{"formula": "Zn2Mg3Te5", "sg": "I-4m2", "xc": "PET-OMAD-S+D3(BJ) (machine-learned potential)", "lowest optical phonon at the zone centre (negative if imaginary) [cm⁻¹]": 30.44}
{"formula": "H2GaCl5", "sg": "P1", "xc": "PBEsol+D3(BJ)", "calculated smallest direct gap [eV]": 3.939}